bare W(110) versus amorphous SiO2 with 4.1 OH per nm², initial uptake of dimethylbis(methylcyclopentadienyl)hafnium after the inhibitor aniline (100 Pa; a layer with a one-molecule gap in each cell wherever it stays), precursor at 10 Pa; transition-state theory on r²SCAN+rVV10 (no better than guessing on published processes) (remark: this method missed its lab check on sticking probabilities; first steps on ideal surfaces, not a film's selectivity; one patch of a glass that a learned potential made; the slab has a lower form; this approach missed its lab check on selectivity; uptake on W(110) may be too high); log10(R_W(110)/R_SiO2) for uptake at 150 °C: 0.7; log10(R_W(110)/R_SiO2) for uptake at 250 °C: 1.7; log10(R_W(110)/R_SiO2) for uptake at 350 °C: 2.4